Crystal & Space group & Case & Theory & Remark & Result \\
\hline
Al1 As1 In1 P1 & Pmn2$_{1}$ & - & PBEsol & - & atomic volume 23.9 Å3/atom \\
chalcopyrite CuAlS$_{2}$(110) surface & - & slab thickness = 3.8 Å & PW91+U & doubtful: it includes the strain energy of another functional's geometry & γ$_{surf}$ 0.44 J/m^2 \\
I1 Tl1 & I4/mmm & ε$_{biaxial}$ = +1%, strain plane (001) & PBE & - & a 5.089 angstrom; c-axis lattice parameter 7.112 angstrom \\
As2 Ca1 Co2 & - & (101) film, ≈11-Å-thick layer with the outermost As substituted by P, indices in the ordered crystal's lattice basis & PBEsol & - & computed bandgap 0.00 eV \\